1. bare Si(111), with adatoms and rest atoms (2×2), surface Si atom (bonded to 2 Si, and to C of the adsorbate; 0.3 Å above the adsorbate-free surface's top heavy atom) beside intact adsorbed pyridine, coverage 0.65 per nm²: r²SCAN+rVV10 (remark: the real surface's full reconstruction is left out) bond length Si-Si 2.44 Å, bond length Si-C (to the adsorbate) 2.04 Å
2. α-cristobalite SiO2(101) with 4.9 single silanols per nm², reaction O-Ni(iPr-amd)* + H2O + H2O → O-Ni(OH)* + HiPr-amd + H2O (co-reactant's ligand exchange; following O-H* + Ni(iPr-amd)2 → O-Ni(iPr-amd)* + HiPr-amd; the grafted Ni is bonded to one O and one OH of the surface; iPr-amd = N,N'-diisopropylacetamidinato), 1.63 nm² cell: r²SCAN+rVV10 (remark: this method missed its lab check on barriers; a higher saddle may lie on the way; a spin crossing wasn't calculated; the reference surface isn't in its lowest form; the reference surface relaxed to a lower form) activation barrier (from the adsorbed state) 0.74 eV, transition-state energy (relative to the separated reactants) -1.07 eV, reverse barrier (from the adsorbed products) 0.37 eV, overall barrier (largest rise from any state to a later one, desorption included) 2.46 eV
3. antipolar orthorhombic (Pbca) ZrO2 with Se on 3.12% of the anion sites, stress-free, Zr32O62Se2 cell: HSE06 on r²SCAN+rVV10 geometries (remark: not checked against measurements) highest filled level relative to the polar Pca21 phase's (aligned at the anions) 0.01 eV, lowest empty level relative to the polar Pca21 phase's (aligned at the anions) -0.08 eV
4. gallium(III) arsenide, Be on the Ga site next to Te on the As site, charge 0, C3v symmetry, local vibrational mode: the highest of 2, 2-fold degenerate: r2SCAN harmonic wavenumber 499 cm-1, harmonic wavenumber (64-site cell, one k-point) 509 cm-1
5. organosilicate glass (SiCOH) with one methyl group to each Si (modelled as Si22C22O33H66), reaction Si-O + H2S → Si-SH + H-O of one molecule with one Si-O bond, at one 1.63 Å bond picked for a low transition state, with the attacked Si bonded to 3 O and 1 C, and the leaving O to 2 Si at an angle of 132° to the bond: r²SCAN+rVV10 (remark: the glass is a bond-switching model; rough, as the saddle's unstable mode wasn't resolved) zero-point correction to the transition-state energy (relative to the free gas and the empty glass) 0.12 eV
6. product complex of the gas-phase ligand exchange Rh(acac)(cod) + SiH3N(CH3)2 → Rh(N(CH3)2)(cod) + SiH3OC(CH3)(CHC(CH3)(O)), singlet; acac: acetylacetonate, cod: 1,5-cyclooctadiene: ωB97X-D3(BJ) entropy at 298 K and 1 bar relative to the separated reactants -202.2 J/(mol K), Rh-Si distance (additional bond between the two reactants) 2.63 Å, Rh-Si Mayer bond order (additional bond between the two reactants) 0.30, Rh-H distance (additional bond between the two reactants) 1.67 Å, Rh-H Mayer bond order (additional bond between the two reactants) 0.49, total Hirshfeld charge on the first reactant's atoms 0.15 e
7. In-Ga-O in the amorphous phase (In:Ga at. ratio 1:5), In atom (bonded to 6 O at 2.04 to 2.44 Å), defect-free, quenched sample 7: r²SCAN with semicore states (remark: such values missed their lab check, which had only other elements; a learned potential made the glass) quadrupole coupling C_Q of ¹¹⁵In -300 MHz
8. bare AlN(10-10), C atom (in C9H17HfN2; bonded to 3 H and N; 2.5 Å above the adsorbate-free surface's top heavy atom; one of 2 alike) of reacted HfCp(NMe2)3 (split into C9H17HfN2 (on Al and N) and C2H6N (on Al)), coverage 0.59 per nm²: r²SCAN on r²SCAN+rVV10 geometries (remark: other products may be lower) Bader charge of C (ground state) 0.32 e, Bader charge of C (with the core hole, counting its charge) -0.81 e, adsorbate's gain of Bader electrons with the core hole (which overstates the charge transfer) 0.19, range of the initial-state C 1s shifts over the like atoms (highest less lowest) 0.17 eV
9. m-HfO2 (001) slab in vacuum (P21/c, 6 cation layers), 2×1 cell, bare, doped with 1 Al for Hf and 1 F for O per 53 Å² cell, dopants in the outermost cation layer: one-shot HSE06 on r²SCAN+rVV10 orbitals and geometries (remark: not checked against measurements; includes a lasting rearrangement of the host) solution energy (taking up corundum and HF and giving off monoclinic HfO2 and H2O) -1.739 eV per Al
10. bare α-Al2O3(0001), F atom (bonded to C; F-C 1.33 Å; one of 3 alike) of intact adsorbed hexafluorobutadiene, coverage 0.73 per nm²: r²SCAN ΔSCF on r²SCAN+rVV10 geometries (remark: not checked against measurements) core-level F 1s binding-energy shift (relative to F bonded to C in gaseous C4F6, a mean over 3 such atoms) -2.12 eV, initial-state part of the F 1s shift (relative to F bonded to C in gaseous C4F6, a mean over 3 such atoms) -1.15 eV, final-state (screening) part of the F 1s shift (relative to F bonded to C in gaseous C4F6, a mean over 3 such atoms) -0.97 eV
11. bilayer of GaSe-type GaInS2 (S-In-Ga-S from the bottom) on PtSe2 in AbC AbbA stacking, sites lettered from the bottom, anions in capitals, strained to a common lattice: optB86b-vdW (remark: not checked against measurements) valence band maximum relative to the vacuum above -5.321 eV, conduction band minimum relative to the vacuum above -4.287 eV
12. decomposition of AlH3(N(CH3)3)* into AlH2(N(CH3)3)* and H* on Mo(110) with a preadsorbed I layer of 5.3 nm⁻², 1.12 nm² cell: rev-vdW-DF2 (remark: this method missed its lab check on clean surfaces' barriers) energy of the transition state relative to the gas-phase reactant -2.19 eV, energy of the transition state less that on the clean surface, both relative to the gas 1.26 eV